Computed values

## B located at the Σ5 (001) twist grain boundary of bcc Mo, one solute atom per 0.99 nm²
DFT (r2SCAN) results
remark: not checked against measurements
segregation energy of the interstitial solute to the free surface, referenced to an interstitial site in bulk Mo, most favourable site on either fracture surface (negative favours segregation): -3.10 eV

## H at the coincidence interface of Mo(110) with β-Si3N4(0001), one solute atom per 1.05 nm², matched at 15:2 surface cells, rotated by 19.5°, Si3N4 strained by 3.6% and 1.5%
DFT (r2SCAN) results
remark: not checked against measurements; an idealized interface, with no sites tried inside the Si3N4; the fracture surfaces are metastable; may not be fully relaxed; includes a transfer of charge that parted faces wouldn't have
ΔE_FS of an interstitial solute, bulk Mo site to Si3N4 fracture surface (negative if bound): -2.28 eV

## N at the Mo/TiN coincidence phase boundary, (110) plane of Mo against the Ti-terminated (111) plane of TiN, one solute atom per 0.98 nm², matched at 14:13 surface cells, rotated by 0.8°, TiN strained by 0.2% and -2.7%
DFT (r2SCAN) results
remark: not checked against measurements; an idealized interface, with no sites tried inside the TiN
interstitial-solute segregation energy to the Mo fracture surface from bulk molybdenum (negative for favorable segregation): -2.53 eV

## B segregant at the O-terminated Mo(110)/SiO2(0001) coincidence interface (SiO2 as α-quartz), one solute atom per 1.19 nm², matched at 17:6 surface cells, rotated by 4.7°, SiO2 strained by -0.9% and -4.3%
DFT (r2SCAN) results
remark: not checked against measurements; an idealized interface, with no sites tried inside the SiO2; the partner has distorted; the conductor would break within itself first; the fracture surfaces are metastable; the bare oxygen-rich face may have a lower form
interstitial-solute segregation energy to the Mo fracture surface from bulk molybdenum (negative for favorable segregation): -2.69 eV

## N at the coincidence interface of Mo(110) with Ti(0001), one solute atom per 1.05 nm², matched at 15:14 surface cells, rotated by 0.4°, Ti strained by 1.4% and -0.6%
DFT (r2SCAN) results
remark: not checked against measurements; an idealized interface, with no sites tried inside the Ti; the partner has distorted; the host has moments that may be an artifact
free-surface segregation energy from an interstitial site in bulk Mo (negative if bound) (solute on the Ti fracture surface): -3.61 eV

## H segregated to the coincidence interface between Mo(110) and Ru(0001), one solute atom per 1.05 nm², matched at 15:16 surface cells, rotated by 24.7°, Ru strained by 3% and 0.9%
DFT (r2SCAN) results
remark: not checked against measurements; an idealized interface, with no sites tried inside the Ru
interstitial-solute segregation energy to the Mo fracture surface from bulk molybdenum (negative for favorable segregation): -1.39 eV

## O at the coincidence interface of Mo(110) with bcc Ta(110), one solute atom per 0.63 nm², matched at 9:8 surface cells, rotated by 19.5°, Ta strained by 1.1% and 1.1%
DFT (r2SCAN) results
remark: not checked against measurements; an idealized interface, with no sites tried inside the Ta; an atom of the conductor has entered the other material
free-surface segregation energy from an interstitial site in bulk Mo (negative if bound) (solute on the Ta fracture surface): -5.17 eV

## C at the coincidence interface of Mo(110) with N-terminated WC-type TaN(0001), one solute atom per 1.05 nm², matched at 15:14 surface cells, rotated by 0.4°, TaN strained by 1.4% and -0.7%
DFT (r2SCAN) results
remark: not checked against measurements; an idealized interface, with no sites tried inside the TaN; the fracture surfaces are metastable
ΔE_FS of an interstitial solute, bulk Mo site to TaN fracture surface (negative if bound): -0.41 eV

## B at the coincidence-site interface formed by Mo(110) and wurtzite-type AlN(000-1) with N termination, one solute atom per 0.84 nm², matched at 6:5 surface cells, rotated by 19.5°, AlN strained by 1.4% and -0.6%
DFT (r2SCAN) results
remark: not checked against measurements; an idealized interface, with no sites tried inside the AlN; includes a transfer of charge that parted faces wouldn't have
ΔE_FS of an interstitial solute, bulk Mo site to AlN fracture surface (negative if bound): -5.64 eV